DFT results

formula	space group	case	theory	result
ordered Hf0.25Zr0.75O2	P-42m, No. 111	-3% (110) biaxial strain, out-of-plane dimension fixed	PET-OMat-S (machine-learned potential)	E_strained − E_unstrained 26.10 meV per atom; mean in-plane stress σ∥ (positive = tensile) -13.07 GPa
PdCd3	Pm-3m	-	PW91	volume 19.3 Å³ per atom